Relaxed structures from a DFT study of the gas-phase protolysis RuF5 + HN(CH3)2 → Ru(N(CH3)2)F4 + HF

They can include metastable forms and fragments. Learned potentials proposed many of the starting structures.

A free molecule (2 C, 4 F, 6 H, 1 N and 1 Ru atoms, doublet), relaxed in ωB97X-D3(BJ):
14
pbc="F F F"
Ru 0.013 1.068 1.187
C 1.211 -0.756 -0.644
H 1.342 -0.445 -1.693
H 1.062 -1.847 -0.613
H 2.079 -0.462 -0.049
N -0.001 -0.117 -0.131
C -1.226 -0.548 -0.806
H -1.09 -0.399 -1.888
H -1.363 -1.623 -0.609
H -2.085 0.02 -0.438
F 0.231 2.707 0.433
F -1.878 1.315 1.107
F -0.197 0.145 2.739
F 1.905 0.942 1.403

A free molecule (2 C, 4 F, 6 H, 1 N and 1 Ru atoms, quartet), relaxed in ωB97X-D3(BJ):
14
pbc="F F F"
Ru 1.555 0.21 0.365
C -0.727 0.497 -1.292
H -1.052 1.51 -0.997
H -1.586 -0.079 -1.667
H 0.039 0.584 -2.073
N -0.174 -0.196 -0.144
C -1.056 -0.78 0.848
H -0.501 -1.515 1.445
H -1.893 -1.269 0.328
H -1.438 0.008 1.519
F 1.096 0.658 2.115
F 1.449 2 -0.143
F 2.321 -0.135 -1.295
F 1.967 -1.493 0.99

The reactants' complex (2 C, 5 F, 7 H, 1 N and 1 Ru atoms, quartet), relaxed in ωB97X-D3(BJ):
16
pbc="F F F"
Ru 0.381 -1.572 -0.157
F 1.792 -0.885 -1.122
F -1.101 -2.03 0.855
F 1.392 -1.475 1.39
F 0.84 -3.305 -0.501
F -0.685 -1.438 -1.654
C -1.422 0.868 -0.263
H -1.239 1 -1.336
H -2.205 0.114 -0.123
H -1.731 1.825 0.186
N -0.174 0.399 0.382
H -0.365 0.253 1.373
C 0.926 1.384 0.266
H 0.614 2.339 0.716
H 1.163 1.529 -0.794
H 1.813 0.995 0.782
